Simulation summary

compound  case  theory  force pulling the Al back (at 55.05 fs) [eV/Å]  force pulling the Al back (at 66.6 fs) [eV/Å]  force pulling the Al back (at 83.52 fs) [eV/Å]  force pulling the Al back (at 104.52 fs) [eV/Å]
clean Al(111) + 10.9 O/nm²  recoil ejection of Al from the surface, Al given 9.519 eV along the outward surface normal, 9 Al-Al and 3 Al-O bonds to the rest of the surface, Δz = 0.68 Å below the highest atom, 0.83 nm² cell, 0 K, single run  r²SCAN molecular dynamics  1.59  1.54  0.88  0.27